Computed values

- MoPt3 (Pm-3m), on the lattice of CrPt3: PBEsol (remark: without LO-TO splitting) highest phonon wavenumber at q = 0 (without LO–TO splitting) 197 cm^-1
- AgBr3Na2 (Immm, No. 71): PBEsol (remark: without LO-TO splitting) highest phonon wavenumber at q = 0 (without LO–TO splitting) 164 cm^-1
- HfInPd (Cmcm, No. 63): MACE-MPA-0 (machine-learned potential) (remark: without LO-TO splitting) highest phonon wavenumber at q = 0 (without LO–TO splitting) 153 cm^-1
- Cl5Cs2Ga (I4mm, No. 107): PBEsol (remark: without LO-TO splitting) highest phonon wavenumber at q = 0 (without LO–TO splitting) 339 cm^-1
- ordered RhCd0.5Hg1.5 (Cmmm, No. 65), under uniaxial strain of +3% in the [010] direction, other dimensions fixed: r²SCAN (remark: without LO-TO splitting) highest phonon wavenumber at q = 0 (without LO–TO splitting) 152 cm^-1
- Au2GaSrZn (I-4m2, No. 119): vdW-DF-cx (remark: without LO-TO splitting) highest phonon wavenumber at q = 0 (without LO–TO splitting) 178 cm^-1
- AlNb4Ru3 (P4/mmm, No. 123): PBEsol (remark: without LO-TO splitting) highest phonon wavenumber at q = 0 (without LO–TO splitting) 299 cm^-1
- NaCl-type ScSe, (110) in-plane biaxial strain of -0.75%: LDA (remark: without LO-TO splitting) highest phonon wavenumber at q = 0 (without LO–TO splitting) 271 cm^-1
- Al3CoRu2 (P4/mmm, No. 123): PBEsol (remark: without LO-TO splitting) highest phonon wavenumber at q = 0 (without LO–TO splitting) 387 cm^-1
- HgZnTe2 (P3m1): Stillinger-Weber (force field) (remark: without LO-TO splitting) highest phonon wavenumber at q = 0 (without LO–TO splitting) 269 cm^-1
- AuIrS2 (R-3m, No. 166): PBEsol (remark: without LO-TO splitting) highest phonon wavenumber at q = 0 (without LO–TO splitting) 462 cm^-1
- ordered In0.75Al0.25As0.5Sb0.5 (P3m1, No. 156), -2% uniaxial strain parallel to [0001]: PBEsol (remark: without LO-TO splitting) highest phonon wavenumber at q = 0 (without LO–TO splitting) 335 cm^-1
- BaO6Pt3 (Cmmm, No. 65): PBEsol (remark: without LO-TO splitting) highest phonon wavenumber at q = 0 (without LO–TO splitting) 669 cm^-1
- Ba2GeO4 (I4/mmm, No. 139), +2% uniaxial strain parallel to [001]: LDA (remark: without LO-TO splitting) highest phonon wavenumber at q = 0 (without LO–TO splitting) 525 cm^-1
- Bi2LaPt (P4/nmm, No. 129): PBEsol (remark: without LO-TO splitting) highest phonon wavenumber at q = 0 (without LO–TO splitting) 128 cm^-1
- C3Ge2Si3 (P3m1, No. 156), +1.5% shear deformation between [11-20] and [1-100]: PBEsol (remark: without LO-TO splitting) highest phonon wavenumber at q = 0 (without LO–TO splitting) 800 cm^-1